DFT results

At the r²SCAN+rVV10 level, As2 Ge1 Ni5 [Immm] shows a heat of formation of -0.25 eV per atom.
According to MACE-MPA-0 (machine-learned potential), M'-LuTaO4 has a heat of formation of -3.47 eV per atom.
At the BEEF-vdW level, Ag1 Sr2 [C2/m] (remark: doubtful: it includes the strain energy of another functional's geometry) shows a heat of formation of -0.21 eV per atom.
At the LAK level, Cd1 Hg5 Mg2 S8 [I-42m] (remark: doubtful: it includes the strain energy of another functional's geometry) shows a heat of formation of -0.57 eV per atom.
According to hybrid DFT (HSE06), Cu1 Ni4 Pt2 Rh1 [I4/mmm] (remark: doubtful: it includes the strain energy of another functional's geometry) has a heat of formation of -0.21 eV per atom.
At the DFT (r2SCAN) level, Ag4 La1 Mg8 [I4/mmm] shows a heat of formation of -0.19 eV per atom.
According to r²SCAN+D3(BJ)-ATM+SOC, Ge1 Hg1 Sb2 [I-42d] (remark: doubtful: it includes the strain energy of another functional's geometry) has a heat of formation of 0.06 eV per atom.
At the vdW-DF3-opt1 level, YZr2Zn9 [R-3m] (remark: doubtful: it includes the strain energy of another functional's geometry) shows a heat of formation of -0.33 eV per atom.
According to DFT (LDA), Al2 Cu4 Ni1 [R3m] (remark: doubtful: it includes the strain energy of another functional's geometry) has a heat of formation of -0.07 eV per atom.
According to DFT (LDA), Cd2 Hg2 Se1 Te3 [P-4m2] has a heat of formation of -0.26 eV per atom.
According to SevenNet-l3i5 (machine-learned potential), Br1 F4 Li1 [I-4] has a heat of formation of -1.69 eV per atom.
According to r²SCAN+SOC, B1 La1 Pt3 [P4mm] (remark: doubtful: it includes the strain energy of another functional's geometry) has a heat of formation of -0.93 eV per atom.
According to DFT-PBEsol, Co1 Mn2 Zn1 [P4mm] (remark: doubtful) has a heat of formation of 0.03 eV per atom.
At the DFT (LDA) level, Co1 Rh1 Sn1 Ti1 [F-43m] (remark: not the ground state; doubtful: it includes the strain energy of another functional's geometry) shows a heat of formation of -0.51 eV per atom.
At the DFT-PBEsol level, Al2 Cu1 Ti3 [P2/m] shows a heat of formation of -0.30 eV per atom.
According to DFT (LDA), a two-dimensional crystal of ordered MoSe1.6Te0.4 [Cm] (1-layer-thick film) (remark: doubtful: it includes the strain energy of another functional's geometry) has a heat of formation of -0.53 eV per atom.
At the MS-PBEl level, ordered PdSe0.5Te1.5 [P21] (remark: doubtful: it includes the strain energy of another functional's geometry) shows a heat of formation of -0.27 eV per atom.
According to DFT-PBEsol, Mo2 Si10 Ta1 W2 [I4/mmm] has a heat of formation of -0.52 eV per atom.
According to PET-OMat-S (machine-learned potential), Ag1 Mn2 Pd6 [C2/m] (remark: not the ground state) has a heat of formation of -0.19 eV per atom.
According to rVV10, ZrSn2S5Se [Cm] has a heat of formation of -0.80 eV per atom.
At the MACE-MPA-0 (machine-learned potential) level, MnFe7 [I4/mmm] shows a heat of formation of 0.03 eV per atom.
At the MACE-MPA-0+D3(BJ) (machine-learned potential) level, BiSb3Ge2O10 [P1] shows a heat of formation of -1.64 eV per atom.
At the DFT-PBEsol level, Cu3 Ga1 Mg2 [P63/mmc] shows a heat of formation of -0.24 eV per atom.
According to DFT-PBEsol, Cu7 Ni3 [C2/m] has a heat of formation of 0.02 eV per atom.